Simulation summary

Within hybrid DFT (HSE06), a neutral Cl self-interstitial in WCl4 (space group C2/m) (40-atom cell) (remark: doubtful) is found to have a theoretical widest gap near the Fermi level of 0.819 eV.

Within hybrid DFT (HSE06), a neutral missing Sn atom (site 1 of 4) in a sheet of ordered Mg0.5Zn0.5Sn2O3 (36-atom cell) is found to have a theoretical widest gap near the Fermi level of 1.608 eV, a theoretical gap between filled and empty levels of 1.532 eV and a net spin moment of the cell of 2 μB.